Calculated properties

monoclinic VS3 (space group #11)
functional: r²SCAN+rVV10
electric field gradient (EFG) V_zz at vanadium nuclei: 7.65 ×10²¹ V/m²
η_Q(V): 0.01
magnitude of the V quadrupole coupling constant: 9.62 MHz
highest NQR transition frequency for V: 2.06 MHz